DFT results

- Tl2SrCl4 in I4/mmm, gap: HSE06, wavelength: 589, thickness: 500: an independent-particle absorption spectrum (r2SCAN+rVV10, shifted to HSE06's gap) V-number 23.0